Relaxed structures from a DFT study of Te on As's site at the As core of the Frank partial of vacancy type in GaAs (F-43m)

They can include metastable forms and reference structures, such as a clean host or a free molecule. Learned potentials proposed many of the starting structures, and made any amorphous part.

The defect in the dipole's cell (As307Ga308Te, charge +1), relaxed in r2SCAN:
616
Lattice="21.3215 -21.2769 -1.8854 20.0624 21.2769 1.9412 0 0 16.0337" pbc="T T T"
As 23.966 -11.871 0.05
Ga 26.283 -11.036 0.029
As 26.291 -8.58 0.032
Ga 28.537 -7.611 0.008
As 33.068 -7.444 0.034
Ga 7.863 -6.658 0.041
As 28.512 -5.204 0.022
Ga 24.009 -4.543 0.041
As 7.91 -4.186 0.028
Ga 30.555 -3.878 0.035
Ga 10.283 -3.663 -0.037
Ga 3.348 -2.969 0.028
As 24.102 -2.109 0.04
Ga 29.541 -1.697 0.034
Ga 26.364 -1.223 0.022
As 3.487 -0.478 0.041
As 37.708 -0.354 0.048
As 19.103 -18.343 0.09
Ga 21.486 -17.577 0.093
As 21.579 -15.115 0.072
Ga 23.931 -14.332 0.063
Ga 16.943 -14.101 0.076
As 17 -11.636 0.069
Ga 19.344 -10.947 0.064
Ga 12.431 -10.41 0.076
As 19.378 -8.498 0.062
As 12.447 -7.955 0.087
Ga 21.699 -7.752 0.053
Ga 14.814 -7.394 0.058
Ga 35.275 -6.255 0.053
As 21.708 -5.308 0.053
As 14.848 -4.961 0.061
Ga 17.194 -4.329 0.067
As 35.279 -3.731 0.05
Ga 37.638 -2.85 0.055
As 17.247 -1.91 0.09
Ga 19.562 -1.173 0.069
Ga 12.722 -0.595 0.109
Ga 14.961 2.114 0.221
As 12.602 1.735 0.873
Ga 9.48 7.599 1.818
As 7.357 6.209 1.948
As 14.109 7.676 1.929
As 9.527 10.051 1.882
Ga 11.688 11.35 1.918
Ga 27.448 -14.272 2.05
As 27.47 -11.776 2.043
Ga 29.682 -10.605 2.023
As 29.758 -8.147 2.034
Ga 25.149 -7.764 2.04
Ga 31.893 -6.774 2.043
As 25.151 -5.314 2.042
Ga 27.41 -4.384 2.026
As 31.888 -4.267 2.041
As 4.49 -3.853 2.033
Ga 6.877 -3.22 2.045
Ga 34.055 -2.931 2.048
As 27.728 -1.954 2.03
Ga 22.996 -1.248 2.048
As 34.065 -0.305 2.04
Ga 4.792 0.305 2.023
Ga 31.872 0.993 2.029
As 22.99 1.178 2.045
Ga 25.297 1.953 2.032
As 4.946 2.815 2.017
As 32.156 3.475 2.02
Ga 34.54 4.03 2.023
As 25.303 4.359 2.023
As 18.546 4.523 2.045
Ga 27.648 4.924 2.02
Ga 20.834 5.303 2.027
As 34.651 6.516 2.012
As 27.726 7.357 2.004
As 20.85 7.741 1.993
Ga 30.104 7.859 2.007
Ga 23.164 8.476 1.997
Ga 16.357 8.595 1.966
As 30.125 10.316 1.998
As 23.188 10.919 1.982
As 16.314 11.035 1.951
Ga 25.528 11.595 1.988
Ga 18.62 11.869 1.965
As 25.559 14.042 1.976
As 18.637 14.324 1.955
Ga 20.977 15.1 1.965
As 21.04 17.562 1.957
As 22.67 -18.407 2.104
Ga 17.934 -17.49 2.093
As 25.113 -15.143 2.069
As 18.06 -15.011 2.08
Ga 20.419 -14.275 2.078
As 20.477 -11.812 2.067
As 13.547 -11.339 2.07
Ga 22.811 -11.041 2.057
Ga 15.898 -10.717 2.073
As 22.84 -8.585 2.054
As 15.922 -8.266 2.074
As 8.96 -7.575 2.054
Ga 18.269 -7.622 2.067
Ga 11.31 -6.977 2.064
As 18.295 -5.185 2.072
As 11.327 -4.493 2.07
Ga 20.609 -4.453 2.06
Ga 13.735 -4.122 2.067
As 20.689 -2.017 2.063
As 13.712 -1.726 2.084
Ga 16.09 -1.078 2.085
As 7.136 -0.706 2.062
Ga 38.946 0.455 2.05
As 16.262 1.314 2.095
Ga 18.529 2.094 2.064
Ga 14.04 5.285 2.137
Ga 7.308 3.664 2.152
As 11.611 4.784 2.578
As 12.752 1.499 3.38
As 10.866 6.912 3.679
Ga 12.916 8.304 3.913
As 12.896 10.729 3.927
As 15.15 14.256 3.944
As 17.501 17.6 3.948
As 19.965 20.876 3.948
Ga 26.269 -11.032 4.049
As 26.28 -8.575 4.048
As 12.45 -7.942 4.045
Ga 28.51 -7.575 4.03
As 33.074 -7.46 4.044
As 28.497 -5.179 4.039
Ga 24.012 -4.544 4.049
Ga 30.552 -3.874 4.043
As 35.279 -3.734 4.049
Ga 3.347 -2.968 4.03
Ga 29.539 -1.694 4.017
Ga 26.367 -1.228 4.045
As 3.492 -0.48 4.004
Ga 1.153 0.396 3.996
As 30.534 0.5 4.038
Ga 35.357 0.516 4.036
As 26.398 1.151 4.046
Ga 15.052 2.113 4.03
As 35.616 3.047 4.031
Ga 3.73 3.657 4.007
As 28.737 4.117 4.043
As 21.919 4.451 4.038
Ga 31.124 4.477 4.037
Ga 24.225 5.191 4.043
Ga 17.451 5.351 4.05
As 31.212 6.934 4.016
Ga 33.575 7.478 4.019
As 24.275 7.62 4.001
As 17.448 7.782 3.99
Ga 26.614 8.271 3.987
Ga 19.744 8.586 4
As 26.643 10.705 3.986
As 19.751 11.033 3.976
Ga 29.017 11.241 3.999
Ga 15.139 11.782 3.954
Ga 22.077 11.79 3.983
As 22.115 14.246 3.972
Ga 24.467 14.951 3.983
Ga 17.468 15.131 3.957
Ga 19.868 18.398 3.957
As 19.102 -18.344 4.101
Ga 21.485 -17.581 4.108
As 21.577 -15.118 4.085
Ga 23.929 -14.336 4.077
Ga 16.942 -14.106 4.082
As 23.958 -11.873 4.064
As 17 -11.641 4.074
Ga 19.344 -10.949 4.072
Ga 12.438 -10.397 4.059
As 19.379 -8.499 4.069
Ga 21.701 -7.754 4.06
Ga 14.814 -7.372 4.085
Ga 7.86 -6.655 4.061
Ga 35.276 -6.259 4.058
As 21.711 -5.309 4.061
As 14.839 -4.934 4.096
Ga 17.19 -4.326 4.078
As 7.902 -4.183 4.07
Ga 37.636 -2.849 4.063
As 24.104 -2.112 4.054
As 17.248 -1.906 4.071
Ga 19.562 -1.167 4.058
Ga 12.712 -0.787 4.138
As 37.707 -0.353 4.053
As 19.563 1.264 4.094
Ga 21.864 2.018 4.051
As 8.555 2.608 4.072
As 15.191 4.505 4.096
Ga 10.268 -3.652 4.172
Ga 8.257 0.095 4.157
Ga 11.036 3.081 4.25
As 10.357 -1.23 4.816
Ga 28.613 1.827 4.8
Ga 9.554 7.347 5.798
As 9.598 9.889 5.834
As 7.348 6.154 5.904
As 14.002 7.531 5.942
Ga 11.688 11.323 5.929
Ga 27.487 -14.302 6.048
As 27.487 -11.798 6.037
Ga 29.713 -10.657 5.959
As 29.772 -8.181 6.005
Ga 31.891 -6.774 6.039
Ga 27.407 -4.373 6.047
As 31.887 -4.264 6.047
As 4.466 -3.855 6.041
As 27.745 -1.947 6.046
As 34.125 -0.336 6.048
Ga 4.661 0.337 6.03
Ga 31.932 0.872 6.039
Ga 25.224 1.912 6.04
As 4.947 2.821 6
As 32.153 3.411 6.029
Ga 7.365 3.608 6.036
Ga 34.525 4.021 6.033
As 25.345 4.341 6.029
Ga 27.674 5.06 6.025
Ga 20.818 5.292 6.044
As 34.648 6.508 6.025
As 27.713 7.456 6.012
As 20.863 7.734 6
Ga 30.108 7.879 6.014
Ga 16.26 8.521 5.983
Ga 23.174 8.479 6.004
As 30.134 10.332 6.006
As 23.19 10.919 5.99
As 16.286 10.982 5.963
Ga 25.534 11.578 5.997
Ga 18.596 11.844 5.976
As 25.561 14.031 5.99
As 18.627 14.306 5.964
Ga 20.968 15.092 5.973
As 21.038 17.556 5.962
As 22.685 -18.406 6.113
Ga 17.929 -17.489 6.101
As 25.133 -15.146 6.075
As 18.057 -15.01 6.089
Ga 20.414 -14.273 6.085
As 20.474 -11.811 6.077
As 13.538 -11.319 6.076
Ga 22.806 -11.038 6.067
Ga 15.897 -10.73 6.079
As 22.838 -8.581 6.065
As 15.924 -8.285 6.077
Ga 25.145 -7.757 6.052
As 8.976 -7.582 6.062
Ga 18.268 -7.627 6.075
Ga 11.359 -7.097 6.075
As 25.15 -5.308 6.055
As 18.291 -5.193 6.078
As 11.411 -4.667 6.081
Ga 20.604 -4.459 6.066
Ga 13.745 -4.01 6.101
Ga 6.832 -3.178 6.064
Ga 34.07 -2.948 6.054
As 20.662 -2.025 6.07
As 13.855 -1.563 6.148
Ga 22.974 -1.26 6.056
Ga 16.206 -1.032 6.09
As 6.918 -0.643 6.082
Ga 38.954 0.453 6.059
As 22.945 1.167 6.052
As 16.057 1.371 6.139
Ga 18.392 2.11 6.082
As 18.518 4.535 6.074
Ga 13.909 5.084 6.074
As 12.113 3.441 6.382
As 10.382 -1.188 7.343
Ga 28.613 1.829 7.273
As 10.708 6.87 7.845
Ga 12.836 8.21 7.937
As 12.877 10.669 7.936
Ga 26.282 -11.033 8.043
As 26.289 -8.578 8.049
Ga 28.535 -7.609 8.023
As 33.069 -7.45 8.048
As 28.511 -5.202 8.039
As 7.915 -4.177 8.045
Ga 10.278 -3.623 7.982
Ga 3.349 -2.96 8.045
Ga 26.364 -1.223 8.04
Ga 8.333 0.2 7.959
Ga 1.156 0.398 8.033
As 30.533 0.5 8.038
As 26.4 1.156 8.035
As 8.59 2.82 8.042
As 35.614 3.043 8.038
Ga 3.758 3.656 8.003
As 28.737 4.123 8.012
As 21.929 4.449 8.042
Ga 31.125 4.478 8.018
Ga 24.232 5.19 8.016
As 31.212 6.936 8.017
Ga 33.571 7.492 8.023
As 24.274 7.619 8.013
As 17.454 7.781 7.983
Ga 26.613 8.269 8.033
Ga 19.749 8.584 7.993
As 26.641 10.702 8.012
As 19.752 11.031 7.981
Ga 29.013 11.239 8.01
Ga 15.115 11.762 7.958
Ga 22.076 11.79 7.99
As 15.142 14.246 7.952
As 22.111 14.244 7.98
Ga 24.46 14.951 7.986
Ga 17.463 15.128 7.964
As 17.502 17.599 7.955
Ga 19.874 18.4 7.965
As 19.989 20.879 7.956
As 19.099 -18.343 8.105
Ga 21.481 -17.577 8.105
As 21.579 -15.115 8.087
Ga 23.932 -14.332 8.073
Ga 16.943 -14.101 8.093
As 23.965 -11.871 8.066
As 17 -11.636 8.086
Ga 19.344 -10.947 8.081
Ga 12.431 -10.408 8.092
As 19.378 -8.498 8.08
As 12.448 -7.952 8.103
Ga 21.699 -7.752 8.07
Ga 14.815 -7.39 8.075
Ga 7.866 -6.649 8.058
Ga 35.274 -6.258 8.068
As 21.708 -5.308 8.071
As 14.847 -4.957 8.078
Ga 24.009 -4.542 8.059
Ga 17.193 -4.328 8.084
Ga 30.554 -3.877 8.052
As 35.279 -3.734 8.066
Ga 37.636 -2.851 8.071
As 24.102 -2.109 8.058
As 17.246 -1.909 8.108
Ga 29.541 -1.696 8.051
Ga 19.562 -1.173 8.087
Ga 12.701 -0.589 8.118
As 3.493 -0.474 8.057
As 37.707 -0.355 8.064
Ga 35.357 0.513 8.06
As 19.569 1.258 8.055
Ga 21.867 2.015 8.057
As 15.117 4.522 8.117
Ga 17.395 5.352 8.08
Ga 14.954 2.119 8.238
Ga 10.729 4.364 8.154
As 12.594 1.745 8.897
Ga 9.471 7.579 9.8
As 14.1 7.661 9.94
As 9.533 10.035 9.891
Ga 11.687 11.341 9.928
Ga 27.449 -14.274 10.038
Ga 29.683 -10.609 10.025
As 29.759 -8.15 10.046
Ga 27.41 -4.384 10.044
As 4.502 -3.84 10.046
Ga 6.89 -3.178 10.045
As 27.727 -1.954 10.047
As 7.17 -0.659 10.033
Ga 4.809 0.315 10.033
Ga 31.872 0.993 10.046
Ga 25.297 1.953 10.05
As 4.963 2.818 10.021
As 32.156 3.474 10.038
Ga 7.364 3.615 10.01
Ga 34.54 4.03 10.04
As 25.304 4.359 10.04
Ga 27.649 4.924 10.037
Ga 20.833 5.303 10.042
As 7.359 6.19 9.952
As 34.651 6.516 10.028
As 27.727 7.357 10.021
As 20.851 7.742 10.009
Ga 30.105 7.858 10.023
Ga 23.165 8.478 10.013
Ga 16.347 8.589 9.979
As 30.127 10.315 10.014
As 23.19 10.922 9.998
As 16.311 11.029 9.967
Ga 25.53 11.599 10.004
Ga 18.617 11.867 9.981
As 25.563 14.048 9.993
As 18.637 14.322 9.971
Ga 20.977 15.102 9.982
As 21.042 17.562 9.974
As 22.666 -18.408 10.113
Ga 17.934 -17.49 10.11
As 25.113 -15.144 10.08
As 18.06 -15.012 10.097
Ga 20.419 -14.275 10.093
As 20.477 -11.813 10.084
As 27.47 -11.778 10.054
As 13.548 -11.34 10.085
Ga 22.811 -11.041 10.072
Ga 15.898 -10.717 10.09
As 22.84 -8.585 10.071
As 15.923 -8.266 10.09
Ga 25.149 -7.764 10.057
As 8.961 -7.577 10.066
Ga 18.269 -7.622 10.084
Ga 11.31 -6.973 10.077
Ga 31.893 -6.775 10.055
As 25.151 -5.315 10.06
As 18.295 -5.185 10.089
As 11.326 -4.487 10.08
Ga 20.608 -4.453 10.078
As 31.888 -4.268 10.056
Ga 13.733 -4.114 10.084
Ga 34.055 -2.931 10.063
As 20.688 -2.017 10.081
As 13.705 -1.716 10.095
Ga 22.995 -1.248 10.066
Ga 16.086 -1.076 10.1
As 34.065 -0.305 10.057
Ga 38.945 0.455 10.066
As 22.99 1.178 10.062
As 16.256 1.316 10.111
Ga 18.525 2.094 10.08
As 18.544 4.524 10.059
Ga 14.003 5.269 10.141
As 11.575 4.756 10.544
As 12.741 1.505 11.418
As 10.861 6.895 11.669
Ga 12.91 8.292 11.922
As 12.894 10.721 11.939
Ga 28.512 -7.578 12.044
Ga 3.346 -2.969 12.04
Ga 29.54 -1.695 12.035
As 3.49 -0.481 12.007
Ga 1.152 0.395 12.008
Ga 15.047 2.112 12.048
As 8.557 2.603 12.026
As 35.616 3.046 12.048
Ga 3.724 3.657 11.993
As 31.212 6.934 12.033
Ga 33.575 7.477 12.035
As 24.275 7.62 12.018
As 17.447 7.783 12.002
Ga 26.614 8.271 12.004
Ga 19.744 8.588 12.014
As 26.644 10.705 12.002
As 19.752 11.035 11.991
Ga 29.018 11.24 12.014
Ga 15.137 11.778 11.969
Ga 22.079 11.794 11.999
As 15.149 14.253 11.96
As 22.12 14.251 11.988
Ga 24.473 14.962 11.998
Ga 17.467 15.13 11.972
As 17.5 17.599 11.964
Ga 19.867 18.397 11.972
As 19.963 20.875 11.961
As 19.104 -18.344 12.118
Ga 21.488 -17.581 12.122
As 21.577 -15.118 12.101
Ga 23.929 -14.336 12.087
Ga 16.942 -14.106 12.098
As 23.959 -11.874 12.08
As 17 -11.641 12.091
Ga 26.271 -11.036 12.061
Ga 19.345 -10.949 12.089
Ga 12.438 -10.4 12.073
As 26.282 -8.578 12.064
As 19.38 -8.499 12.086
As 12.451 -7.946 12.056
Ga 21.701 -7.754 12.077
As 33.073 -7.459 12.057
Ga 14.813 -7.373 12.1
Ga 7.858 -6.658 12.069
Ga 35.276 -6.258 12.073
As 21.712 -5.31 12.078
As 28.498 -5.181 12.055
As 14.839 -4.934 12.11
Ga 24.013 -4.545 12.066
Ga 17.189 -4.325 12.094
As 7.901 -4.187 12.065
Ga 30.553 -3.875 12.059
As 35.279 -3.733 12.065
Ga 37.637 -2.849 12.078
As 24.104 -2.112 12.071
As 17.244 -1.905 12.087
Ga 19.559 -1.166 12.075
Ga 26.367 -1.229 12.062
As 37.707 -0.353 12.069
As 30.534 0.5 12.055
Ga 35.357 0.516 12.053
As 26.399 1.151 12.063
As 19.562 1.264 12.109
Ga 21.863 2.018 12.067
As 28.737 4.116 12.06
As 15.186 4.506 12.094
As 21.918 4.451 12.054
Ga 31.124 4.477 12.054
Ga 24.225 5.191 12.06
Ga 17.447 5.352 12.061
Ga 10.268 -3.663 12.185
Ga 12.708 -0.787 12.154
Ga 8.254 0.09 12.152
Ga 11.029 3.117 12.264
As 10.351 -1.243 12.827
Ga 28.613 1.827 12.817
Ga 9.565 7.347 13.773
As 9.593 9.892 13.843
Ga 7.286 3.642 13.883
As 7.344 6.168 13.911
Ga 11.687 11.325 13.937
Ga 29.714 -10.658 13.973
As 29.773 -8.183 14.021
As 6.884 -0.694 14.045
Ga 4.641 0.322 14.041
As 4.915 2.813 14.002
As 32.153 3.411 14.046
As 25.344 4.34 14.045
Ga 27.673 5.059 14.042
As 34.649 6.508 14.042
As 14.009 7.538 13.955
As 27.712 7.456 14.028
As 20.862 7.733 14.015
Ga 30.108 7.879 14.031
Ga 16.267 8.525 13.996
Ga 23.173 8.478 14.02
As 30.134 10.331 14.022
As 23.189 10.919 14.006
As 16.288 10.986 13.979
Ga 25.533 11.576 14.012
Ga 18.598 11.845 13.991
As 25.56 14.03 14.004
As 18.627 14.307 13.98
Ga 20.969 15.092 13.987
As 21.037 17.556 13.977
As 22.688 -18.407 14.131
Ga 17.932 -17.489 14.118
As 25.129 -15.142 14.092
As 18.057 -15.01 14.106
Ga 20.415 -14.274 14.102
Ga 27.479 -14.305 14.066
As 20.475 -11.811 14.094
As 27.488 -11.801 14.054
As 13.537 -11.319 14.093
Ga 22.807 -11.039 14.084
Ga 15.897 -10.731 14.095
As 22.839 -8.582 14.082
As 15.924 -8.286 14.092
Ga 25.147 -7.759 14.069
As 8.973 -7.584 14.075
Ga 18.267 -7.628 14.091
Ga 11.36 -7.111 14.088
Ga 31.892 -6.774 14.055
As 25.151 -5.31 14.071
As 18.291 -5.193 14.094
As 11.414 -4.685 14.089
Ga 20.604 -4.459 14.083
Ga 27.409 -4.376 14.063
As 31.888 -4.264 14.063
Ga 13.745 -4.019 14.118
As 4.452 -3.87 14.054
Ga 6.818 -3.224 14.06
Ga 34.07 -2.947 14.071
As 20.661 -2.026 14.085
As 27.746 -1.949 14.063
Ga 22.973 -1.259 14.073
Ga 16.204 -1.033 14.108
As 34.125 -0.336 14.065
Ga 38.954 0.453 14.075
Ga 31.932 0.872 14.056
As 22.945 1.167 14.068
Ga 25.223 1.912 14.057
Ga 18.393 2.109 14.098
Ga 34.525 4.021 14.051
As 18.514 4.535 14.087
Ga 13.937 5.093 14.082
Ga 20.815 5.292 14.059
As 13.851 -1.571 14.162
As 16.058 1.37 14.154
As 12.136 3.45 14.397
Ga 28.613 1.829 15.29
As 10.403 -1.239 15.351
As 10.721 7.002 15.858
Ga 8.265 -0.093 15.975
Ga 3.757 3.664 16.021
As 28.736 4.123 16.029
Ga 31.125 4.478 16.035
Ga 24.23 5.189 16.032
As 31.212 6.936 16.034
Ga 33.571 7.492 16.04
As 24.272 7.619 16.03
As 17.455 7.782 16
Ga 12.88 8.266 15.953
Ga 26.612 8.268 16.049
Ga 19.749 8.583 16.009
As 12.885 10.706 15.953
As 26.639 10.7 16.028
As 19.75 11.029 15.998
Ga 29.011 11.237 16.025
Ga 15.127 11.778 15.974
Ga 22.074 11.785 16.007
As 22.105 14.238 15.996
As 15.146 14.257 15.968
Ga 24.452 14.938 16.002
Ga 17.467 15.133 15.98
As 17.504 17.603 15.972
Ga 19.876 18.402 15.98
As 19.99 20.88 15.971
Ga 1.15 0.397 16.051
As 30.533 0.5 16.055
Ga 35.357 0.514 16.078
As 26.4 1.156 16.051
As 19.57 1.258 16.071
Ga 21.868 2.015 16.073
Te 8.631 2.742 16.052
As 35.616 3.044 16.055
As 21.926 4.449 16.057
As 15.124 4.521 16.137
Ga 17.402 5.352 16.098
Ga 10.995 4.597 16.187
